ErNi4B (space group P6/mmm, no. 191) was studied in r2SCAN, where its mean Bader basin volume (Er) equals 14.3 Å³, its mean Bader basin volume (Ni) equals 12.4 Å³ and its mean Bader basin volume (B) equals 7.6 Å³. Within r2SCAN, Y2AgGa3 (space group Fmmm, no. 69) is found to have a width of hyperbolic range of 0.00 eV and a mean interband ε2 from 800 to 2500 nm of 24. Within r2SCAN, KH3Cl4 (space group R-3c, no. 167) is found to have a field gradient Vzz (K) of -0.89 ×10²¹ V/m², a field gradient's asymmetry (K) of 0.00, a quadrupole coupling size (K) of 1.29 MHz, a highest NQR line (K) of 0.646 MHz, a field gradient Vzz (H) of 1.59 ×10²¹ V/m² and a field gradient's asymmetry (H) of 0.02. Er(OH)2Br (space group P21/m, no. 11) was studied in r2SCAN+rVV10, where its hole mass (at 5° from a) equals 0.75 m_e, its hole mass (along b) equals 3.4 m_e and its hole mass (at 5° from the normal to the ab plane) equals 7.0 m_e. CaPtAl2 (space group Cmcm, no. 63) was studied in r2SCAN, where its volume equals 20.0 Å³/atom. CeAsO4 (space group I41/amd, no. 141) was studied in r2SCAN+U, where its energy of formation equals -2.67 eV/atom. CaMg14Zr (space group P-6m2) was studied in r2SCAN, where its nearest neighbours (Mg–Mg) equals 3.11 Å, its nearest neighbours (Mg–Zr) equals 3.12 Å and its nearest neighbours (Ca–Mg) equals 3.25 Å. CaRuO3 (space group Cmcm) was studied in r2SCAN, where its bulk modulus equals 176 GPa. Within r2SCAN, Sc5Co4Rh (space group P4/mmm, no. 123) is found to have a resistivity times mean free path along worst axis of 44.1 ×10⁻¹⁶ Ω m². Within r2SCAN+U, cubic Mn3B7O13Cl is found to have a nearest neighbours (B–O) of 1.43 Å, a nearest neighbours (Mn–O) of 2.11 Å and a nearest neighbours (Mn–Cl) of 3.06 Å. RuW2Te4 (space group P1) was studied in r2SCAN+rVV10, where its volume equals 25.3 Å³/atom. Ca4Ti3SnSi4O20 (space group P-1, no. 2) was studied in r2SCAN shifted to the HSE06 gap, where its onset of direct absorption at 1 per μm equals 5.09 eV, its calculated onset above band gap equals 0.14 eV, its onset of direct absorption at 10 per μm equals 5.27 eV, its direct absorption at 589 nm equals 0.00 per μm and its efficiency of an ideal solar cell 0.5 μm thick by direct absorption equals 0.0 %.